Computed values

At the DFT (r2SCAN) level, C2K2Pt (P-3m1) (+1% uniaxial strain along [11-20]) shows a cell volume per atom of 23.8 A^3/atom.
At the GW (G0W0@PBE) level, O3W (Pm-3m) shows a calculated lowest direct bandgap of 2.024 eV. Experimentally, O3W (P21/c) has a smallest direct gap of 3.5 eV (direct optical gap, photoelectrochemical).
At the DFT (r2SCAN) level, V3B4 (Immm) (-1% biaxial strain in the (010) plane) shows a distance from B to its farthest first-shell neighbor of 1.741 angstrom and a relative change in the (010) interplanar spacing of 0.567 %.
According to PBE+D3(BJ), MoReTe8W2 (Pm) (at 6 GPa) has a distance from Re to its farthest first-shell neighbor of 2.866 angstrom and a volume strain εV of -8.987 %.